Simulation summary

Pb₂MgF₆ in Aea2, No. 41; r²SCAN; computed min. direct gap 5.36 eV